Crystal; Space group; Theory; Remark; Net moment [μB per atom]
Zn3V2O8; Cmce; r²SCAN; -; 0.00
barium cobalt niobium nitride BaCo2NbN3; No. 8; r²SCAN; -; 0.22
Ag2ScSbO5; No. 5; r2SCAN+rVV10; -; 0.00
VSbF8; C2; r2SCAN+rVV10; -; 0.00
cobalt tin niobium oxide CoSnNbO6; No. 162; r2SCAN+U+rVV10; -; 0.00
Pd3Ge2O5; No. 31; r²SCAN; the magnetic order is undecided; 0.00
HfTaMoFe6; I41md; r²SCAN; -; 1.52
lanthanum aluminum zirconium oxide LaAlZrO5; No. 15; r²SCAN; -; 0.00